Relaxed structures from a DFT study of a Si vacancy near the interface of Si4O5N2 on Si(001)

They can include metastable forms and reference structures, such as a clean host or a free molecule. Learned potentials proposed many of the starting structures, and made any amorphous part.

A periodic cell (H6N22O54Si153, charge -2), relaxed in r2SCAN:
235
Lattice="11.5491 0 0 0 11.5491 0 -0.5436 -0.5228 28.8671" pbc="T T T"
O 10.931 7.294 0.157
O 0.407 11.344 0.298
O 3.313 11.313 0.318
Si 10.312 11.407 0.512
Si 2.21 3.549 0.649
Si 9.319 3.83 0.57
O 5.152 6.019 0.585
Si 4.582 7.532 0.65
Si 4.957 11.245 0.626
Si 5.209 3.274 0.828
Si 9.488 7.444 1.009
Si 2.284 7.586 1.025
Si 1.857 11.345 1.125
Si 9.575 1.781 1.821
O 5.585 8.075 1.812
Si 5.48 5.232 2.035
Si 1.804 5.517 2.022
Si 9.564 9.573 1.978
Si 5.497 1.451 2.137
Si 1.849 1.822 2.235
Si 9.391 5.508 2.228
Si 5.55 9.659 2.289
Si 1.828 9.421 2.389
Si 7.592 1.717 3.277
Si 11.366 1.853 3.425
Si 7.398 5.6 3.418
Si 11.415 5.553 3.434
Si 7.624 9.651 3.409
Si 3.66 5.554 3.509
Si 11.351 9.452 3.533
Si 3.708 1.721 3.636
Si 3.704 9.56 3.744
Si 7.5 3.65 4.748
Si 7.502 7.601 4.719
Si 7.593 -0.065 4.843
Si 11.363 7.491 4.827
Si 11.374 11.446 4.807
Si 3.706 3.684 4.923
Si 11.386 3.701 4.872
Si 3.704 7.507 4.883
Si 3.656 11.444 5.057
Si 9.488 -0.105 6.223
Si 5.644 3.676 6.234
Si 9.419 3.704 6.177
Si 1.743 7.531 6.204
Si 9.411 7.526 6.151
Si 5.641 7.55 6.202
Si 5.661 11.428 6.247
Si 1.688 -0.111 6.271
Si 1.754 3.688 6.25
Si 9.451 9.467 7.532
Si 1.74 1.789 7.631
Si 5.62 1.776 7.62
Si 9.466 1.807 7.595
Si 1.752 5.629 7.604
Si 5.64 5.627 7.582
Si 9.425 5.629 7.566
Si 1.722 9.477 7.551
Si 5.613 9.477 7.573
Si 3.65 9.478 8.909
Si 7.536 9.477 8.928
Si 11.37 9.471 8.919
Si -0.164 1.811 8.981
Si 3.679 1.784 8.97
Si 7.537 1.774 8.959
Si 3.692 5.638 8.962
Si 7.532 5.634 8.97
Si 11.362 5.64 8.952
Si 3.637 -0.165 10.294
Si 7.505 -0.155 10.318
Si 11.338 -0.151 10.291
Si -0.118 3.722 10.343
Si 3.665 3.704 10.341
Si 7.51 3.692 10.305
Si -0.098 7.584 10.31
Si 3.64 7.589 10.321
Si 7.523 7.576 10.316
Si 9.455 3.659 11.602
Si 9.501 7.638 11.603
Si 1.708 -0.188 11.659
Si 5.548 -0.158 11.664
Si 9.425 -0.131 11.687
Si 5.601 3.729 11.69
Si 5.574 7.627 11.668
Si 1.788 3.75 11.791
Si 1.78 7.427 11.796
Si 9.638 5.636 12.782
Si 1.689 1.72 13.032
Si 5.515 1.764 13.009
Si 5.647 5.703 12.986
Si 1.768 9.452 13.046
Si 9.387 1.798 13.065
Si 5.605 9.527 13.107
Si 9.419 9.517 13.071
Si 2.053 5.519 13.464
Si 7.723 5.923 13.969
Si -0.158 5.43 14.267
Si -0.241 1.708 14.437
Si 3.603 1.793 14.402
Si 7.402 1.852 14.4
Si -0.185 9.401 14.386
Si 3.674 9.394 14.475
Si 7.534 9.592 14.526
Si 3.153 3.998 15.198
Si 7.165 4.078 15.211
Si 3.271 7.142 15.207
Si 4.982 5.495 15.352
Si 11.244 7.359 15.535
Si 7.266 7.523 15.629
Si -0.242 -0.251 15.796
Si 3.707 -0.143 15.79
Si 11.139 3.612 15.822
Si 7.577 0.035 16.015
Si 8.898 3.919 16.686
Si 9.273 7.115 16.739
Si 1.561 6.846 16.82
Si 1.714 0.173 16.973
H 1.711 1.67 16.994
Si 1.597 4.358 16.978
Si 5.551 0.01 17.286
N 9.206 5.446 17.409
Si 9.61 -0.025 17.454
O 8.176 2.794 17.715
Si 5.512 5.423 17.839
O 1.451 7.852 18.141
O 5.396 10.198 18.263
N 5.565 1.449 18.38
N 9.719 7.65 18.388
O 10.176 1.138 18.519
O 2.005 3.695 18.463
O 6.389 6.627 18.543
O 9.376 10.267 18.475
Si 6.839 2.654 18.613
O 6.086 4.089 18.631
Si 9.703 6.023 18.904
Si 1.814 -0.045 19.299
O 11.138 5.466 19.419
Si 9.324 8.94 19.392
N 3.525 -0.08 19.61
Si 1.807 8.384 19.608
O 3.414 8.696 19.556
Si 4.413 9.976 19.553
Si 4.5 1.353 19.754
N 1.02 1.504 19.901
Si 7.176 6.97 19.927
Si 10.845 1.333 19.996
Si 1.909 3.051 19.951
N 7.734 8.615 19.994
N 1.153 9.988 19.999
O 7.435 2.232 20.06
N 8.551 5.901 20.155
N 3.455 2.545 20.553
O 1.347 7.124 20.624
O 10.315 9.044 20.742
O 7.533 -0.352 20.828
Si 0.456 5.716 20.765
O 5.364 9.706 20.845
O 10.603 0.009 20.892
O 10.142 2.506 20.888
O 1.335 4.313 20.907
H 6.18 6.781 20.988
Si 6.971 9.699 21.062
Si -0.125 10.191 21.133
Si 7.035 1.151 21.206
N 5.35 1.175 21.306
Si 9.063 5.619 21.743
Si 3.861 1.62 22.04
N 10.792 5.85 22.028
H 2.871 0.542 22.072
Si 9.245 2.646 22.249
O 8.643 4.142 22.258
O 7.979 1.635 22.435
O 8.142 6.663 22.587
O 7.305 9.229 22.597
O 0.528 10.362 22.638
Si 7.248 7.782 23.317
O 5.662 7.379 23.377
O 3.954 2.038 23.624
O 10.166 2.405 23.552
H 1.362 4.811 23.701
Si 10.99 6.15 23.711
O 10.804 7.737 24.056
Si 1.015 10.875 24.123
O 2.524 -0.079 24.347
H 7.099 4.374 24.335
N 0.889 5.46 24.316
O 3.246 8.064 24.33
O 9.687 5.522 24.476
O 0.068 0.536 24.623
Si 4.726 7.489 24.691
Si 3.592 1.031 24.89
Si 10.498 1.651 24.933
N 7.851 7.737 24.924
N 0.895 9.468 25.096
N 7.135 4.94 25.172
Si 8.412 6.076 25.317
Si 10.921 8.744 25.327
O 4.925 0.261 25.408
O 4.619 6.008 25.384
O 9.804 9.904 25.435
Si 2.212 8.492 25.53
O 9.226 0.909 25.613
N 5.39 8.607 25.817
O 11.012 2.778 25.965
Si 1.372 5.544 25.97
Si 7.071 8.819 26.033
N 7.283 10.543 26.02
O 3.048 1.945 26.115
Si 5.758 5.129 26.172
O 1.839 7.072 26.225
Si 8.913 11.002 26.25
O 2.5 4.463 26.394
Si 5.938 -0.091 26.646
O 2.973 9.386 26.63
O 10.906 7.902 26.705
N 5.118 3.658 26.791
N 8.889 6.151 26.945
Si 3.422 3.273 27.009
N 0.022 5.248 27.003
Si 4.46 9.096 27.166
O 6.499 1.286 27.294
Si -0.38 3.605 27.34
O 6.315 6.021 27.421
Si 10.479 6.506 27.423
O 7.464 8.373 27.551
O 9.233 10.992 27.842
Si 6.095 2.739 27.933
N 5.106 10.531 27.874
Si 7.646 6.789 27.953
O 0.743 2.822 28.185
O 4.366 7.875 28.202
O 9.906 3.587 28.314
O 7.455 3.428 28.468
H 1.227 7.31 28.533
N 3.206 2.971 28.721

A periodic cell (H6N22O54Si153, charge -2), relaxed in r2SCAN:
235
Lattice="11.5491 0 0 0 11.5491 0 -0.5436 -0.5228 28.8671" pbc="T T T"
O 10.929 7.285 0.137
O 0.404 11.347 0.301
O 3.307 11.318 0.318
Si 10.308 11.408 0.506
Si 9.318 3.83 0.554
O 5.151 6.022 0.591
Si 4.951 11.245 0.625
Si 2.208 3.558 0.656
Si 4.576 7.533 0.652
Si 5.201 3.279 0.827
Si 9.489 7.44 0.991
Si 2.278 7.589 1.021
Si 1.853 11.35 1.126
Si 9.566 1.783 1.812
O 5.559 8.073 1.833
Si 5.475 5.234 2.039
Si 1.799 5.524 2.027
Si 9.559 9.57 1.964
Si 5.484 1.453 2.136
Si 1.843 1.828 2.236
Si 9.392 5.508 2.215
Si 5.536 9.662 2.293
Si 1.822 9.424 2.388
Si 7.582 1.721 3.268
Si 11.355 1.858 3.417
Si 7.398 5.602 3.411
Si 11.405 5.555 3.436
Si 7.617 9.65 3.397
Si 3.653 5.56 3.514
Si 11.341 9.454 3.524
Si 3.697 1.723 3.642
Si 3.692 9.568 3.752
Si 7.488 3.652 4.741
Si 7.495 7.606 4.712
Si 7.577 -0.064 4.828
Si 11.35 7.497 4.823
Si 11.358 11.449 4.796
Si 3.69 3.687 4.928
Si 11.367 3.7 4.872
Si 3.694 7.513 4.888
Si 3.638 11.45 5.069
Si 9.4 7.533 6.149
Si 5.653 -0.112 6.246
Si 9.469 -0.101 6.206
Si 5.634 3.68 6.23
Si 9.399 3.7 6.178
Si 1.727 7.536 6.202
Si 5.635 7.559 6.2
Si 1.659 -0.108 6.272
Si 1.733 3.685 6.254
Si 9.43 9.483 7.524
Si 1.704 1.787 7.639
Si 5.613 1.784 7.623
Si 9.432 1.795 7.592
Si 1.728 5.631 7.598
Si 5.632 5.633 7.574
Si 9.401 5.631 7.557
Si 1.694 9.478 7.553
Si 5.606 9.487 7.572
Si 3.678 5.644 8.941
Si 11.333 5.639 8.946
Si 3.632 9.501 8.892
Si 7.528 9.494 8.933
Si 11.338 9.492 8.922
Si 3.661 1.769 8.953
Si 7.521 1.77 8.984
Si 11.336 1.799 8.983
Si 7.517 5.639 8.973
Si 3.63 -0.16 10.308
Si 11.338 -0.147 10.326
Si -0.188 3.716 10.333
Si 3.667 3.695 10.299
Si 7.524 3.701 10.316
Si 3.634 7.606 10.284
Si 7.503 7.59 10.31
Si 11.349 7.594 10.294
Si 7.473 -0.163 10.356
Si 5.556 7.651 11.644
Si 1.723 -0.149 11.699
Si 9.414 -0.13 11.699
Si 1.752 3.711 11.687
Si 5.595 3.693 11.654
Si 9.438 3.71 11.683
Si 1.711 7.575 11.681
Si 9.437 7.623 11.658
Si 5.509 11.334 11.723
Si 5.489 5.687 12.882
Si 5.549 1.743 13.014
Si 1.82 5.636 13.039
Si 9.495 5.68 12.954
Si 1.746 1.78 13.075
Si 9.43 1.791 13.072
Si 1.752 9.49 13.088
Si 9.346 9.519 13.089
Si 5.44 9.46 13.215
Si 7.473 5.827 14.088
Si 7.462 1.742 14.388
Si 3.684 1.817 14.449
Si -0.147 5.573 14.356
Si 3.723 5.946 14.41
Si -0.239 9.486 14.368
Si -0.192 1.78 14.455
Si 7.447 9.589 14.539
Si 3.504 9.197 14.678
Si 7.29 3.879 15.29
Si -0.129 7.542 15.645
Si 3.717 -0.183 15.75
Si 3.675 3.885 15.652
Si 7.333 7.553 15.697
Si -0.217 -0.187 15.797
Si -0.248 3.68 15.872
Si 7.585 -0.02 16.044
Si 9.048 3.878 16.721
Si 5.607 4.515 16.817
Si 9.394 7.137 16.777
Si 1.758 0.196 16.958
H 1.733 1.693 16.956
Si 1.817 4.291 17.041
Si 5.46 6.876 17.101
Si 1.834 7.548 17.053
Si 5.543 -0.044 17.284
O 1.883 5.909 17.349
N 9.231 5.458 17.377
Si 9.65 -0.049 17.474
O 8.302 2.778 17.776
O 5.375 10.126 18.224
N 5.638 1.339 18.422
O 6.02 3.949 18.355
N 9.783 7.617 18.442
O 2.056 3.585 18.504
O 9.462 10.215 18.462
O 10.207 1.094 18.555
Si 6.888 2.604 18.583
O 6.334 6.874 18.552
Si 9.663 5.978 18.916
Si 1.836 -0.048 19.283
O 11.053 5.312 19.418
Si 1.776 8.366 19.391
Si 9.383 8.921 19.432
Si 4.414 9.934 19.538
N 3.544 -0.107 19.61
O 3.393 8.676 19.56
Si 4.537 1.306 19.779
N 1.038 1.47 19.937
Si 7.137 7.033 19.914
N 1.14 9.988 19.907
Si 10.866 1.301 20.036
Si 1.934 3.003 20.002
N 7.801 8.644 20.036
O 7.402 2.304 20.092
N 8.482 5.898 20.134
O 1.286 7.075 20.398
N 3.482 2.503 20.588
Si 0.433 5.674 20.697
O 7.563 -0.318 20.813
O 10.373 9.018 20.773
O 5.398 9.696 20.811
O 10.624 -0.016 20.941
O 10.152 2.484 20.901
O 1.337 4.291 20.905
H 6.175 6.838 21.003
Si 7.002 9.731 21.061
Si -0.067 10.172 21.117
Si 7.048 1.174 21.215
N 5.371 1.136 21.34
Si 9.042 5.634 21.713
N 10.785 5.864 21.987
H 2.91 0.493 22.101
Si 3.884 1.586 22.064
O 8.65 4.154 22.245
Si 9.254 2.66 22.255
O 7.99 1.65 22.447
O 8.149 6.684 22.58
O 7.301 9.263 22.608
O 0.632 10.33 22.604
Si 7.249 7.804 23.303
O 5.665 7.392 23.374
O 3.959 2.031 23.642
O 10.17 2.434 23.563
H 1.393 4.863 23.659
Si 10.986 6.159 23.672
O 10.803 7.747 24.027
Si 1.039 10.86 24.104
H 7.086 4.39 24.31
N 0.88 5.462 24.292
O 3.246 8.067 24.332
O 2.535 -0.087 24.375
O 9.691 5.536 24.458
O 0.061 0.514 24.559
Si 4.728 7.495 24.685
Si 3.598 1.028 24.907
Si 10.515 1.64 24.916
N 7.851 7.744 24.915
N 0.896 9.464 25.092
N 7.133 4.943 25.155
Si 8.41 6.082 25.295
Si 10.92 8.739 25.308
O 4.933 0.262 25.421
O 4.618 6.011 25.375
O 9.805 9.9 25.43
Si 2.21 8.485 25.531
O 9.242 0.905 25.605
N 5.391 8.609 25.819
Si 1.363 5.537 25.946
O 11.057 2.739 25.964
Si 7.073 8.822 26.027
N 7.288 10.545 26.024
O 3.05 1.937 26.133
Si 5.758 5.13 26.16
O 1.836 7.061 26.219
Si 8.919 11.002 26.242
O 2.492 4.456 26.377
O 2.969 9.371 26.641
Si 5.946 -0.09 26.655
O 10.904 7.888 26.681
N 5.115 3.66 26.788
N 8.882 6.145 26.927
Si 3.417 3.277 27.006
N 0.015 5.234 26.982
Si 4.462 9.094 27.167
O 6.503 1.288 27.308
Si -0.378 3.592 27.326
O 6.311 6.018 27.414
Si 10.473 6.494 27.401
O 7.466 8.37 27.545
O 9.238 10.995 27.835
Si 6.088 2.743 27.932
Si 7.645 6.783 27.938
N 5.106 10.53 27.879
O 0.732 2.827 28.205
O 4.38 7.878 28.212
O 9.889 3.567 28.278
O 7.44 3.442 28.476
H 1.216 7.308 28.532
N 3.2 2.987 28.723

A periodic cell (H6N22O54Si153, charge +2), relaxed in HSE06:
235
Lattice="11.5491 0 0 0 11.5491 0 -0.5436 -0.5228 28.8671" pbc="T T T"
O 10.926 7.28 0.163
O 3.295 11.326 0.341
O 0.388 11.361 0.333
Si 10.297 11.418 0.526
Si 9.31 3.83 0.561
O 5.147 6.038 0.616
Si 4.935 11.25 0.626
Si 2.204 3.567 0.669
Si 4.568 7.546 0.68
Si 5.188 3.292 0.834
Si 9.482 7.444 0.995
Si 2.266 7.598 1.037
Si 1.841 11.361 1.137
Si 9.556 1.792 1.827
O 5.528 8.078 1.884
Si 5.461 5.245 2.05
Si 1.791 5.535 2.037
Si 9.547 9.577 1.969
Si 5.469 1.462 2.142
Si 1.834 1.838 2.248
Si 9.381 5.513 2.22
Si 5.516 9.674 2.302
Si 1.802 9.435 2.397
Si 7.568 1.733 3.263
Si 11.342 1.874 3.422
Si 7.387 5.615 3.411
Si 11.393 5.57 3.433
Si 7.605 9.664 3.392
Si 3.637 5.578 3.517
Si 11.32 9.473 3.533
Si 3.687 1.738 3.643
Si 3.669 9.588 3.755
Si 7.472 3.663 4.729
Si 7.477 7.622 4.698
Si 11.33 -0.078 4.801
Si 7.558 -0.049 4.819
Si 11.33 7.51 4.818
Si 3.675 3.704 4.92
Si 11.353 3.719 4.867
Si 3.673 7.531 4.879
Si 3.611 -0.08 5.067
Si 9.375 7.551 6.135
Si 5.631 -0.099 6.222
Si 9.436 -0.075 6.212
Si 1.719 3.708 6.237
Si 5.619 3.697 6.213
Si 9.38 3.725 6.16
Si 1.707 7.554 6.187
Si 5.616 7.574 6.179
Si 1.633 -0.084 6.265
Si 5.611 5.65 7.548
Si 9.375 5.65 7.538
Si 1.665 9.498 7.531
Si 5.582 9.503 7.541
Si 9.399 9.497 7.508
Si 1.683 1.816 7.62
Si 5.586 1.795 7.589
Si 9.398 1.837 7.587
Si 1.707 5.652 7.578
Si 3.643 1.803 8.921
Si 3.661 5.66 8.909
Si 7.488 5.658 8.947
Si 11.309 5.658 8.915
Si 3.609 9.522 8.852
Si 7.488 9.51 8.908
Si 11.31 9.511 8.895
Si 7.466 1.825 8.968
Si 11.316 1.833 8.958
Si 3.606 7.628 10.235
Si 3.616 -0.137 10.255
Si 7.495 -0.126 10.295
Si 11.309 -0.122 10.283
Si 3.635 3.723 10.278
Si 11.316 3.743 10.306
Si 7.423 3.751 10.323
Si 7.472 7.601 10.281
Si 11.313 7.61 10.256
Si 1.708 -0.094 11.631
Si 5.524 -0.072 11.616
Si 1.721 3.708 11.642
Si 9.365 3.683 11.614
Si 1.689 7.564 11.621
Si 9.403 7.633 11.619
Si 5.512 7.676 11.605
Si 9.406 -0.114 11.675
Si 5.491 3.81 11.719
Si 9.368 5.649 12.835
Si 1.689 1.793 13.047
Si 5.527 1.815 13.008
Si 9.39 1.8 13.048
Si 1.667 5.627 12.988
Si 5.316 5.835 13.021
Si 1.693 9.494 12.993
Si 5.645 9.568 13.039
Si 9.415 9.525 13.05
Si 7.399 5.828 14.046
Si 11.222 5.445 14.227
Si 3.665 9.85 14.195
Si -0.239 1.718 14.425
Si 3.635 1.848 14.39
Si 7.434 1.756 14.384
Si -0.2 9.455 14.394
Si 7.536 9.727 14.502
Si 3.401 5.908 14.573
Si 7.287 3.9 15.293
Si -0.15 7.374 15.479
Si 7.604 7.64 15.537
Si 3.523 3.839 15.711
Si -0.214 -0.214 15.8
Si 3.72 -0.053 15.843
Si 11.217 3.615 15.813
Si 7.619 0.032 16.074
Si 1.686 6.693 16.749
Si 9.024 3.869 16.758
Si 5.529 4.348 16.811
Si 9.517 7.084 16.806
Si 1.715 0.198 17.007
H 1.697 1.696 16.99
Si 6.195 6.586 17.013
Si 1.654 4.248 17.068
Si 5.594 -0.06 17.326
N 9.249 5.438 17.424
Si 9.684 -0.053 17.499
O 8.258 2.765 17.769
O 1.753 7.744 18.005
O 5.378 10.08 18.182
O 5.963 3.892 18.346
N 5.647 1.31 18.436
N 9.824 7.608 18.43
O 9.491 10.19 18.436
O 6.526 6.829 18.54
O 10.229 1.097 18.551
Si 6.879 2.569 18.625
O 1.957 3.647 18.551
Si 9.722 5.977 18.968
Si 1.867 -0.101 19.33
O 11.14 5.366 19.437
Si 9.438 8.918 19.441
N 3.578 -0.147 19.589
Si 1.908 8.293 19.55
O 3.507 8.615 19.576
Si 4.472 9.914 19.553
Si 4.543 1.28 19.811
N 1.063 1.426 19.936
N 1.222 9.895 19.928
Si 1.929 2.98 20.041
Si 7.248 7.044 20.005
N 7.856 8.658 20.046
Si 10.887 1.258 20.054
O 7.395 2.309 20.116
N 8.552 5.899 20.174
O 1.377 7.037 20.497
N 3.491 2.479 20.572
O 7.597 -0.3 20.824
Si 0.469 5.654 20.785
O 10.443 8.962 20.751
O 5.469 9.709 20.797
O 10.673 -0.105 20.871
O 10.163 2.412 20.928
H 6.147 6.847 20.945
O 1.337 4.247 20.959
Si 7.063 9.747 21.097
Si -0.006 10.112 21.144
N 5.378 1.125 21.345
Si 7.058 1.176 21.255
Si 9.079 5.631 21.788
N 10.812 5.873 22.026
H 2.924 0.482 22.087
Si 3.894 1.578 22.092
O 8.686 4.135 22.229
Si 9.277 2.64 22.295
O 7.991 1.658 22.474
O 8.114 6.704 22.532
O 7.342 9.262 22.619
O 0.674 10.322 22.606
Si 7.247 7.808 23.337
O 5.662 7.427 23.37
O 3.971 2.027 23.648
O 10.188 2.422 23.589
Si 11.001 6.166 23.729
H 1.244 4.686 23.767
O 10.824 7.744 24.076
Si 1.055 10.858 24.132
N 0.883 5.45 24.32
O 3.252 8.069 24.342
O 2.542 -0.07 24.366
H 7.107 4.34 24.362
O 9.65 5.546 24.41
O 0.06 0.502 24.55
Si 4.732 7.498 24.699
Si 3.607 1.029 24.93
N 7.849 7.737 24.929
Si 10.527 1.625 24.951
N 0.907 9.466 25.107
N 7.135 4.939 25.174
Si 8.404 6.076 25.317
O 4.937 0.26 25.429
O 4.636 6.013 25.372
Si 10.934 8.745 25.358
Si 2.22 8.479 25.545
O 9.807 9.889 25.473
O 9.253 0.892 25.622
N 5.394 8.605 25.838
O -0.48 2.731 25.984
Si 1.365 5.532 25.977
Si 7.073 8.823 26.049
N 7.287 10.544 26.042
O 3.059 1.946 26.139
Si 5.76 5.132 26.174
O 1.829 7.058 26.22
Si 8.918 10.997 26.271
O 2.492 4.455 26.394
Si 5.943 -0.09 26.67
O 10.925 7.889 26.721
O 2.973 9.357 26.659
N 5.114 3.667 26.805
N 8.898 6.15 26.935
Si 3.42 3.283 27.02
N 0.015 5.229 27.008
Si 4.465 9.091 27.187
O 6.488 1.289 27.323
Si -0.384 3.586 27.348
O 6.321 6.021 27.422
Si 10.483 6.495 27.429
O 7.477 8.368 27.557
Si 6.08 2.743 27.942
Si 7.652 6.784 27.94
N 5.099 10.534 27.893
O 9.222 11.005 27.865
O 0.714 2.828 28.24
O 9.872 3.557 28.283
O 4.388 7.898 28.256
O 7.422 3.433 28.512
H 1.208 7.313 28.547
N 3.191 2.996 28.736

A periodic cell (H6N22O54Si153, charge +2), relaxed in HSE06:
235
Lattice="11.5491 0 0 0 11.5491 0 -0.5436 -0.5228 28.8671" pbc="T T T"
O 10.938 7.275 0.144
O 3.292 11.323 0.341
O 0.388 11.359 0.337
Si 10.297 11.417 0.531
Si 9.321 3.825 0.554
O 5.145 6.038 0.616
Si 4.932 11.246 0.629
Si 2.209 3.57 0.676
Si 4.564 7.545 0.68
Si 5.191 3.291 0.836
Si 9.497 7.438 0.984
Si 2.261 7.6 1.041
Si 1.84 11.36 1.142
Si 9.554 1.791 1.833
O 5.518 8.078 1.887
Si 1.785 5.535 2.044
Si 9.544 9.571 1.968
Si 5.461 1.46 2.146
Si 5.459 5.245 2.052
Si 9.384 5.511 2.215
Si 1.829 1.838 2.255
Si 5.508 9.673 2.309
Si 1.795 9.435 2.405
Si 7.559 1.733 3.271
Si 11.334 1.872 3.435
Si 7.386 5.614 3.409
Si 11.385 5.567 3.445
Si 7.598 9.662 3.395
Si 3.632 5.576 3.521
Si 11.31 9.471 3.541
Si 3.68 1.735 3.653
Si 3.661 9.586 3.764
Si 7.454 3.667 4.736
Si 7.462 7.62 4.702
Si 7.543 -0.053 4.827
Si 11.313 -0.081 4.817
Si 11.312 7.509 4.829
Si 3.656 3.704 4.928
Si 11.33 3.717 4.885
Si 3.657 7.528 4.885
Si 3.599 -0.083 5.079
Si 9.354 7.551 6.147
Si 5.618 -0.102 6.238
Si 9.413 -0.077 6.229
Si 5.598 3.702 6.22
Si 9.349 3.723 6.181
Si 1.69 7.552 6.197
Si 5.598 7.572 6.185
Si 1.62 -0.089 6.28
Si 1.7 3.706 6.251
Si 1.645 9.491 7.547
Si 9.364 9.492 7.529
Si 1.662 1.814 7.636
Si 5.561 1.802 7.598
Si 9.353 1.832 7.612
Si 1.682 5.653 7.591
Si 5.581 5.653 7.56
Si 9.34 5.656 7.559
Si 5.554 9.494 7.555
Si 3.626 1.797 8.938
Si 3.631 5.668 8.929
Si 11.28 5.667 8.928
Si 3.584 9.516 8.877
Si 7.449 9.495 8.935
Si 11.282 9.51 8.905
Si 7.418 1.811 9.005
Si 11.283 1.83 8.961
Si 7.446 5.667 8.973
Si 7.389 -0.152 10.331
Si 3.586 -0.139 10.275
Si 11.27 -0.119 10.284
Si 3.624 3.725 10.285
Si 11.294 3.746 10.305
Si 7.4 3.758 10.346
Si 3.567 7.625 10.274
Si 7.403 7.597 10.335
Si 11.277 7.616 10.278
Si 1.666 -0.106 11.627
Si 9.338 -0.113 11.636
Si 1.701 3.713 11.634
Si 9.355 3.697 11.628
Si 9.359 7.636 11.636
Si 5.44 -0.186 11.717
Si 5.473 3.794 11.744
Si 1.644 7.605 11.661
Si 5.44 7.677 11.694
Si 9.378 5.656 12.873
Si 1.671 1.798 13.021
Si 5.516 1.777 12.99
Si 9.342 1.786 13.019
Si 1.656 5.634 12.978
Si 1.638 9.555 13.019
Si 9.271 9.557 13.025
Si 5.295 5.807 13.078
Si 5.383 9.497 13.238
Si 7.402 5.827 14.066
Si 11.26 5.5 14.266
Si 11.222 9.493 14.302
Si 7.411 1.736 14.383
Si 11.274 1.714 14.366
Si 3.629 1.836 14.356
Si 7.413 9.707 14.509
Si 3.349 5.871 14.627
Si 3.376 9.498 14.652
Si 7.272 3.882 15.288
Si -0.033 7.483 15.445
Si 7.693 7.642 15.544
Si 3.551 3.789 15.704
Si -0.267 -0.205 15.772
Si 3.698 -0.008 15.81
Si 11.143 3.595 15.763
Si 7.584 0.017 16.077
Si 2.263 7.756 16.09
Si 8.997 3.884 16.757
Si 5.54 4.345 16.826
Si 9.64 7.121 16.797
H 1.554 1.747 16.945
Si 1.7 0.133 16.972
Si 1.638 3.386 16.976
Si 6.279 6.574 17.009
Si 5.559 -0.031 17.321
N 9.263 5.468 17.381
Si 9.666 -0.052 17.5
O 2.029 7.992 17.738
O 8.269 2.796 17.8
O 5.371 10.1 18.173
N 5.649 1.331 18.448
O 5.968 3.911 18.367
N 9.885 7.601 18.442
O 9.525 10.181 18.433
O 1.967 3.594 18.538
O 6.541 6.834 18.545
O 10.232 1.093 18.553
Si 6.883 2.585 18.642
Si 9.718 5.965 18.944
Si 1.882 -0.077 19.321
O 11.104 5.283 19.405
Si 1.968 8.331 19.366
Si 9.478 8.911 19.441
N 3.586 -0.132 19.588
O 3.55 8.623 19.627
Si 4.496 9.93 19.56
Si 4.559 1.289 19.827
N 1.232 9.904 19.834
N 1.073 1.431 19.926
Si 7.263 7.059 20.008
N 7.89 8.669 20.042
Si 10.892 1.247 20.055
O 7.401 2.326 20.132
Si 1.947 2.975 20.064
N 8.554 5.901 20.154
O 1.366 7.035 20.219
N 3.504 2.483 20.596
Si 0.48 5.674 20.686
O 10.486 8.952 20.748
O 7.637 -0.278 20.834
O 5.511 9.746 20.79
O 10.713 -0.121 20.867
O 10.178 2.396 20.936
O 1.374 4.285 20.914
H 6.159 6.881 20.947
Si 7.103 9.765 21.094
Si 0.047 10.096 21.109
Si 7.076 1.189 21.269
N 5.394 1.126 21.356
Si 9.114 5.653 21.761
N 10.858 5.914 21.973
H 2.945 0.478 22.095
Si 3.914 1.575 22.112
O 8.736 4.155 22.21
Si 9.298 2.652 22.301
O 8 1.687 22.488
O 8.144 6.724 22.503
O 7.371 9.275 22.614
O 0.755 10.305 22.559
Si 7.272 7.816 23.326
O 5.687 7.435 23.359
O 10.207 2.433 23.594
O 3.989 2.027 23.663
H 1.301 4.735 23.724
Si 11.031 6.187 23.691
O 10.839 7.762 24.042
Si 1.085 10.845 24.103
H 7.12 4.342 24.339
N 0.9 5.462 24.298
O 3.274 8.06 24.332
O 2.562 -0.072 24.363
O 9.675 5.564 24.369
O 0.067 0.482 24.494
Si 4.756 7.494 24.69
Si 3.623 1.023 24.942
Si 10.553 1.61 24.94
N 7.87 7.737 24.916
N 0.928 9.458 25.084
N 7.159 4.934 25.155
Si 8.429 6.074 25.294
Si 10.951 8.743 25.34
O 4.952 0.252 25.434
O 4.661 6.003 25.35
Si 2.239 8.47 25.534
O 9.825 9.885 25.475
O 9.277 0.881 25.613
N 5.411 8.597 25.836
O -0.44 2.7 25.981
Si 1.379 5.526 25.961
Si 7.09 8.818 26.042
N 7.302 10.54 26.042
O 3.071 1.936 26.15
Si 5.781 5.122 26.16
O 1.85 7.05 26.211
Si 8.933 10.993 26.272
O 2.505 4.447 26.373
O 2.989 9.351 26.646
Si 5.957 -0.098 26.678
O 10.948 7.872 26.692
N 5.127 3.662 26.8
N 8.916 6.14 26.913
Si 3.431 3.282 27.021
N 0.026 5.214 26.988
Si 4.477 9.082 27.184
O 6.498 1.282 27.329
Si -0.371 3.572 27.339
O 6.338 6.011 27.408
Si 10.499 6.484 27.411
O 7.499 8.357 27.546
Si 6.087 2.739 27.946
Si 7.672 6.771 27.925
N 5.106 10.525 27.896
O 9.23 11.007 27.866
O 0.719 2.825 28.247
O 9.874 3.543 28.261
O 4.392 7.889 28.251
O 7.428 3.432 28.512
H 1.207 7.314 28.548
N 3.195 3.004 28.736
